Simulation summary

1. amorphous Ge7Se50Te43: r2SCAN+rVV10 (remark: a learned potential made the glass) dens. 5.013 g/cm^3, Young's modulus (Y) 17.6 GPa, mean coordination 2.26, mean bond distance 2.570 Å, formation energy per atom 0.0400 eV/atom
2. amorphous 71.8TiO2-28.2Bi2O3 (mol%): r2SCAN with HSE06's shift (remark: a learned potential made the glass) computed Tauc band gap 3.73 eV, refractive index at 633 nm 2.424